{"compound": "tetragonal K₂CaMgAs₂ (potassium calcium magnesium arsenide)", "space_group": "P4̄m2", "method": "rVV10", "mean atomic volume [Å^3/atom]": 29.8}